a substrate-free Hf0.5Zr0.5O2 film 5 cation layers thick, cut parallel to the (101) plane of the tetragonal P42/nmc crystal (hkl relative to a 3.6 Å × 3.6 Å × 5.2 Å cell, alternating Hf and Zr cation planes, each surface covered with 6 H2O per 45 Å² cell) was studied in r²SCAN+rVV10 (remark: not checked against measurements; some molecules are loosely bound and turn easily; sensitive to the arrangement of H), where its average bond length in cation layer 1 from the surface with the higher vacuum level equals 2.124 Å, its average bond length in cation layer 2 from the surface with the higher vacuum level equals 2.145 Å, its average bond length in cation layer 3 from the surface with the higher vacuum level equals 2.145 Å, its average bond length in cation layer 4 from the surface with the higher vacuum level equals 2.145 Å and its average bond length in cation layer 5 from the surface with the higher vacuum level equals 2.123 Å.
Within r²SCAN+rVV10, a free-standing (011) slab of monoclinic (P21/c) HfO2 with 8 cation layers (clean film held at +3% biaxial lattice strain) (remark: not checked against measurements) is found to have an average bond distance in metal layer 1 counting inward from the surface (mean of top and bottom) of 2.059 Å, an average bond distance in metal layer 2 counting inward from the surface (mean of top and bottom) of 2.128 Å, an average bond distance in metal layer 3 counting inward from the surface (mean of top and bottom) of 2.128 Å and an average bond distance in metal layer 4 counting inward from the surface (mean of top and bottom) of 2.139 Å.
Within r²SCAN+rVV10, a freestanding (001)-oriented ZrO2 thin film 6 cation layers thick, cut from the ferroelectric orthorhombic Pca2_1 phase (polarized along c, with Cl⁻ and H⁺ adsorbed on the positive and negative surfaces respectively, each at a coverage of 1 per 27 Å²) (remark: not checked against measurements) is found to have a layer-averaged bond length for cation layer 1 (layer 1 at the positive polar face) of 2.112 Å, a layer-averaged bond length for cation layer 2 (layer 1 at the positive polar face) of 2.163 Å, a layer-averaged bond length for cation layer 3 (layer 1 at the positive polar face) of 2.150 Å, a layer-averaged bond length for cation layer 4 (layer 1 at the positive polar face) of 2.150 Å, a layer-averaged bond length for cation layer 5 (layer 1 at the positive polar face) of 2.148 Å and a layer-averaged bond length for cation layer 6 (layer 1 at the positive polar face) of 2.110 Å.
a free-standing brookite TiO2 nanosheet with (001) faces and 6 cation layers (top and bottom surfaces each with 3 H2O added per 50 Å², Miller indices of the 9.2 × 5.4 × 5.1 Å cell) was studied in r²SCAN+rVV10 (remark: not checked against measurements), where its average bond distance in metal layer 1 counting inward from the surface (mean of top and bottom) equals 1.924 Å, its average bond distance in metal layer 2 counting inward from the surface (mean of top and bottom) equals 1.940 Å and its average bond distance in metal layer 3 counting inward from the surface (mean of top and bottom) equals 1.943 Å.